Within r2SCAN, RbBaSnNbO6 (F-43m) is found to have a total magnetic moment per atom of 0.00 μB per atom.
Pb4TiGe3O12 (R-3m) was studied in r2SCAN, where its total magnetic moment per atom equals 0.00 μB per atom.
PbPTe3 (R-3) was studied in HSE06+D3, where its total magnetic moment per atom equals 0.00 μB per atom.
Zr3Nb3O (Fd-3m) was studied in r2SCAN, where its total magnetic moment per atom equals 0.00 μB per atom.
Mg12Se2S21 (P3) was studied in HSE06, where its total magnetic moment per atom equals 0.00 μB per atom.
TmCuZnS3 (P-1) was studied in r2SCAN+rVV10 (remark: 4f moments left out), where its total magnetic moment per atom equals 0.00 μB per atom.
HgSi2O5 (P-1) was studied in r2SCAN0, where its total magnetic moment per atom equals 0.00 μB per atom.
Li6Zn2In4Ga8Se12S5 (P3m1) was studied in r2SCAN+rVV10, where its total magnetic moment per atom equals 0.00 μB per atom.
Within HSE06, BaAg2GeS4 (I-42m) is found to have a total magnetic moment per atom of 0.00 μB per atom.
LiLa2Ge6 (Amm2) was studied in r2SCAN, where its total magnetic moment per atom equals 0.00 μB per atom.
VCrPdAu (I-4m2) was studied in r2SCAN, where its total magnetic moment per atom equals 0.00 μB per atom.
Within r2SCAN, Hf3Ta7C6 (R-3m) is found to have a total magnetic moment per atom of 0.00 μB per atom.
Sc2TeO6 (scandium tellurate) (P42/mnm) was studied in r2SCAN, where its total magnetic moment per atom equals 0.00 μB per atom.
Within r2SCAN, LaCuSe2 (P3m1) is found to have a total magnetic moment per atom of 0.00 μB per atom.
Mg3Sb2 (magnesium antimonide) (P213) was studied in r2SCAN+rVV10, where its total magnetic moment per atom equals 0.00 μB per atom.
Co2RhTe4 (Fd-3m) was studied in r2SCAN, where its total magnetic moment per atom equals 0.00 μB per atom.
Within r2SCAN, CoBO3 (R-3c) is found to have a total magnetic moment per atom of 0.00 μB per atom.
Sc2HfIr3 (Cmmm) was studied in r2SCAN, where its total magnetic moment per atom equals 0.00 μB per atom.
Within r2SCAN, CsMgAlF6 (Imma) is found to have a total magnetic moment per atom of 0.00 μB per atom.
Within r2SCAN, Al6O3(PO4)4 (C2) is found to have a total magnetic moment per atom of 0.00 μB per atom.
Ag4NiCo2MnO8 (P312) was studied in r2SCAN+U (remark: the magnetic order is undecided), where its total magnetic moment per atom equals 0.02 μB per atom.
Within r2SCAN, CaHgTi2O6 (Pmn21) is found to have a total magnetic moment per atom of 0.00 μB per atom.
BeB2CN4 (Pmn21) was studied in r2SCAN, where its total magnetic moment per atom equals 0.00 μB per atom.
ScZr3N4 (Pm-3m) was studied in r2SCAN, where its total magnetic moment per atom equals 0.00 μB per atom.
Zn4ZrTi3N8 (P3m1) was studied in r2SCANh, where its total magnetic moment per atom equals 0.00 μB per atom.
CaAl2Si2 (P-3m1) was studied in r2SCAN, where its total magnetic moment per atom equals 0.00 μB per atom.
Pd2AgHg (I4/mmm) was studied in r2SCAN, where its total magnetic moment per atom equals 0.00 μB per atom.
Na2ZnSn5 (Cc) was studied in r2SCAN, where its total magnetic moment per atom equals 0.00 μB per atom.
CaNb2O6 (calcium metaniobate) (Pbcn) was studied in r2SCAN, where its total magnetic moment per atom equals 0.00 μB per atom.
Fe8GeTe7 (P4mm) was studied in r2SCAN, where its total magnetic moment per atom equals 0.00 μB per atom.
Within r2SCAN, TiNb4MoAl2 (P-4m2) is found to have a total magnetic moment per atom of 0.00 μB per atom.
ScHf5N5 (C2/m) was studied in r2SCAN, where its total magnetic moment per atom equals 0.00 μB per atom.